Calculated properties

Q: What does r2SCAN give for IrPtAl4 (C2/m)?
A: The mean distance from the Pt site to its 12 nearest neighbours is 2.737 Å.

Task: estimate the r2SCAN result for Cu2 Ir2 Pt1 (No. 12).
Answer: mean distance from the Pt site to its 12 nearest neighbours 2.677 Å